Calculated properties

r2SCAN+rVV10 predicts that the Al2SbBi (110) surface [I-42d, no. 122] (4.4 Å film) has a conduction band minimum below the vacuum level of 3.6 eV.

DFT (LDA) gives the Cs2PbBr4 (100) surface [C2/m, no. 12] (12.5 Å film) a conduction band minimum below the vacuum level of 2.8 eV.

DFT-HSE06 gives the Ga2Al3As4Sb (010) surface [Imm2, no. 44] (4.1 Å film) a conduction band minimum below the vacuum level of 3.5 eV.

TASK gives the (001) surface of Sr3In2P4 [Pnnm] (8.6 Å film) a conduction band minimum below the vacuum level of 2.3 eV.

DFT-r2SCAN predicts that the Cs3H2F (001) surface [Immm, no. 71] (13.0 Å film) has a conduction band minimum below the vacuum level of 0.4 eV.

DFT-HSE06 predicts that the MgCd3Se3Te (11-20) surface [P3m1, no. 156] (4.4 Å film) has a conduction band minimum below the vacuum level of 3.3 eV.

BLYP predicts that the cesium strontium chloride (100) surface [P4/mbm, no. 127] (7.8 Å film) has a conduction band minimum below the vacuum level of 1.0 eV.

HSE12 predicts that the (100) surface of Y3Sc2InN6 [C2/m] (5.0 Å film) has a conduction band minimum below the vacuum level of 2.7 eV.

HISS predicts that the (100) surface of MgZnTe2 [Pna21] (11.4 Å film) has a conduction band minimum below the vacuum level of 3.0 eV.

vdW-DF predicts that a sheet of In2Ga2Se3Te [Pm, no. 6] (1 layer) (remark: doubtful) has a conduction band minimum below the vacuum level of 4.9 eV.

DFT-HSE06 predicts that the ordered Cd0.5Hg0.5O (11-20) surface [R-3m, no. 166] (3.5 Å film) has a conduction band minimum below the vacuum level of 3.8 eV.

DFT-PBEsol predicts that the Eu2CN2Cl2 (100) surface [C2/m, no. 12] (4.7 Å film) has a conduction band minimum below the vacuum level of 1.9 eV.

r2SCAN+D3(BJ)-ATM gives the SrTcO3 (100) surface [C2/m, no. 12] (18.2 Å film) a conduction band minimum below the vacuum level of 3.1 eV.

DFT-HSE06 predicts that the magnesium pyrovanadate (110) surface [C2/m, no. 12] (10.1 Å film) has a conduction band minimum below the vacuum level of 4.0 eV.

DFT-r2SCAN predicts that the CeCo2Ge2 (100) surface [I4/mmm, no. 139] (4.0 Å film) has a conduction band minimum below the vacuum level of 4.1 eV.

mBEEF predicts that the (010) surface of Ga3NP2 [Imm2] (10.9 Å film) has a conduction band minimum below the vacuum level of 4.9 eV.

DFT-HSE06 gives the Na2ZnSiSe4 (100) surface [I-4, no. 82] (6.7 Å film) a conduction band minimum below the vacuum level of 3.0 eV.

N12-SX gives the cadmium polonide (110) surface [F-43m, no. 216] (7.1 Å film) a conduction band minimum below the vacuum level of 3.5 eV.

DFT-HSE06 gives the YTlSeTe (11-20) surface [P-6m2, no. 187] (6.3 Å film) a conduction band minimum below the vacuum level of 2.7 eV.

DFT-HSE06 gives the Na5HCl4 (11-20) surface [R-3m, no. 166] (3.9 Å film) a conduction band minimum below the vacuum level of 1.5 eV.

HSE12 gives the (001) surface of K2OsBr6 [C2/m] (5.9 Å film) a conduction band minimum below the vacuum level of 4.5 eV.

r2SCAN+rVV10+SOC gives the Pb2Sn2SeTe3 (100) surface [C2/m, no. 12] (14.5 Å film) a conduction band minimum below the vacuum level of 4.3 eV.

DFT-r2SCAN gives the Pb3CdSnTe5 (010) surface [Cm, no. 8] (9.0 Å film) a conduction band minimum below the vacuum level of 3.8 eV.

DFT-HSE06 gives the (100) surface of RbCuO2 [Cmcm] (9.7 Å film) a conduction band minimum below the vacuum level of 2.0 eV.

DFT-HSE06 gives neutral V_S (site 1 of 2) in a sheet of Sb2SSeTe (20-atom cell) a conduction band minimum below the vacuum level of 4.2 eV.

DFT (LDA) predicts that a sheet of AuGaBrI3 [P1, no. 1] (1 layer) (remark: doubtful) has a conduction band minimum below the vacuum level of 4.2 eV.

DFT-r2SCAN predicts that a (001) film of RhNbO4 (about 13 Å thick (on the ordered crystal's own axes), with Se for the outermost O) has a conduction band minimum below the vacuum level of 5.2 eV.

HSE06+D3 predicts that a sheet of Mo2S2SeTe [Cm, no. 8] (2 layers) (remark: doubtful) has a conduction band minimum below the vacuum level of 4.7 eV.

DFT-HSE06 predicts that the wurtzite-stannite Li2CdGeS4 (110) surface (10.2 Å film) has a conduction band minimum below the vacuum level of 2.9 eV.

WC predicts that the RbMgBi (100) surface [P4/nmm, no. 129] (4.9 Å film) has a conduction band minimum below the vacuum level of 2.1 eV.

WC predicts that O_S in a sheet of BiSF (25% O) (remark: doubtful) has a conduction band minimum below the vacuum level of 5.3 eV.

DFT-PBEsol predicts that the Ba2MgF6 (100) surface [I4/mmm, no. 139] (8.0 Å film) has a conduction band minimum below the vacuum level of 1.3 eV.